When CaLa2FeO6 (R-3) is calculated with GGA-PBEsol, the net moment is 0.2 μB per atom.
We ran SCAN on Ti2CrN3 (P-3m1) (+6.75% shear strain between [1-100] and [0001]) and found that its net moment is 0.4 μB per atom.